{"compound": "CdCN₂ (cadmium carbodiimide)", "space_group": "I-4m2", "method": "r2SCAN", "mass density [g/cm³]": 3.78, "energy relative to competing phases [meV per atom]": 68, "atomisation energy per atom [eV atom⁻¹]": 4.52}
{"compound": "Hf3W2Ga3H", "space_group": "P63/mcm", "method": "r2SCAN", "mass density [g/cm³]": 13.24, "energy relative to competing phases [meV per atom]": 55, "atomisation energy per atom [eV atom⁻¹]": 5.49, "total density of states (TDOS) at EF [per eV per atom]": 0.58}
{"compound": "LaPRh", "space_group": "P6₃/mmc", "method": "r2SCAN", "mass density [g/cm³]": 7.33, "energy relative to competing phases [meV per atom]": 21, "atomisation energy per atom [eV atom⁻¹]": 5.63, "total density of states (TDOS) at EF [per eV per atom]": 0.79}
{"compound": "HfPdRh₂", "space_group": "P4/mmm", "method": "PBEsol", "mass density [g/cm³]": 13.60, "total density of states (TDOS) at EF [per eV per atom]": 0.85}
{"compound": "Br₄Cd₅Sb₂", "space_group": "I-4", "method": "r2SCAN+rVV10", "mass density [g/cm³]": 5.26, "energy relative to competing phases [meV per atom]": 56, "atomisation energy per atom [eV atom⁻¹]": 2.20}
{"compound": "AlMgPd₂", "space_group": "Fm-3m", "method": "r2SCAN", "mass density [g/cm³]": 7.40, "energy relative to competing phases [meV per atom]": -2, "atomisation energy per atom [eV atom⁻¹]": 4.21, "total density of states (TDOS) at EF [per eV per atom]": 0.36}
{"compound": "YMgCu4", "space_group": "F-43m", "method": "r2SCAN", "mass density [g/cm³]": 6.62, "energy relative to competing phases [meV per atom]": -33, "atomisation energy per atom [eV atom⁻¹]": 3.79, "total density of states (TDOS) at EF [per eV per atom]": 0.39}
{"compound": "AgBiPo2", "space_group": "R-3m", "method": "r2SCAN+rVV10", "mass density [g/cm³]": 9.83, "energy relative to competing phases [meV per atom]": 42, "atomisation energy per atom [eV atom⁻¹]": 2.71, "total density of states (TDOS) at EF [per eV per atom]": 0.16}